Computed values

| crystal | space group | system | method | remark | surface formation energy [J m-2] |
|---|---|---|---|---|---|
| RbLi6NbO6 | R-3m | (12-32) surface | r2SCAN | - | 0.78 |
| orthorhombic CaTiO3 | Pnma | (120) surface | r2SCAN+rVV10 | - | 1.50 |
| B₃Ba₃ClO₉Pb₂ (110) surface | C222₁ | - | r2SCAN+rVV10 | - | 0.87 |
| SrBe3O4 | P-62c | (10-10) surface | r2SCAN | - | 1.29 |
| Ba6HfO8 | Fm-3m | (511) surface | r2SCAN | - | 0.64 |
| Fe₃O₁₄SbSi₂Sr₃ (202̄1) surface | P321 | - | r2SCAN+U+rVV10 | may be polar | 1.35 |
| AgCl₄Li (111) surface | C2/c | - | r2SCAN+rVV10 | may be polar | 0.28 |
| S₃Sc₂Y (101̄2) surface | P3̄m1 | - | r2SCAN | - | 0.59 |